Simulation summary

Task: estimate the HSE06 ΔSCF on r²SCAN geometries result for a Ge monovacancy (VGe) in rutile germanium(IV) oxide (charge -4, atom: O with 2 Ge at 1.75 to 1.76 Å, 2.0 Å from the defect) (remark: such values missed their lab check).
Answer: binding-energy shift of the O 1s photoemission peak from its position in the defect-free material -2.95 eV

Q: What does r²SCAN ΔSCF give for an O atom (of a hydroxyl; neighbours Zn at 1.90 Å (which has 4 O), In at 2.34 Å (4 O); H at 0.971 Å; 0.97 Å from the defect) at interstitial H (charge -1; as a hydroxyl; nearest metals Zn at 2.3 Å, Zn at 2.4 Å, In at 2.7 Å, In at 2.7 Å and In at 3.1 Å) in non-crystalline In–Ga–Zn oxide with [In]:[Ga]:[Zn] = 5:1:6 (remark: a learned potential made the glass; metals trap two of the electrons, and in HSE06 such forms are almost never as stable as charge +1; includes a lasting rearrangement of the glass; without the cell's charged background, about 0.2 eV higher per unit of positive charge)?
A: The ΔEB(O 1s) with respect to the pristine-film O average is 0.62 eV.

Q: What does r²SCAN ΔSCF on HSE06 geometries give for an O atom (bonded to 2 Si at 1.61 to 1.62 Å with an angle of 144°; 5.9 Å into the amorphous SiO2 from the interface) in a stack of orthorhombic Hf0.5Zr0.5O2(100) on amorphous SiO2 (remark: atoms' shifts narrowly missed their lab check; one small model of the interface; the alloy is an ordered stand-in; includes this model's interface dipole)?
A: The shift in oxygen 1s binding energy from the average for atoms inside the orthorhombic-phase Hf0.5Zr0.5O2 is 2.10 eV.

Task: estimate the HSE06 ΔSCF on r²SCAN geometries result for an O atom (neighbours Zn at 2.09 Å (which has 3 O), In at 2.12 Å (5 O), In at 2.15 Å (6 O), In at 2.20 Å (6 O); 2.58 Å from the defect) at an O vacancy holding one H (charge +1; as H on metal; the missing O was bonded to 1 In, 1 Ga and 2 Zn; nearest metals Zn at 1.8 Å, Zn at 2.1 Å, In at 2.5 Å, Ga at 2.9 Å and Zn at 3.4 Å) in non-crystalline In–Ga–Zn oxide with [In]:[Ga]:[Zn] = 4:2:3 (remark: not checked against measurements; a learned potential made the glass; without the cell's charged background, about 0.2 eV higher per unit of positive charge).
Answer: ΔEB(O 1s) with respect to the pristine-film O average 0.15 eV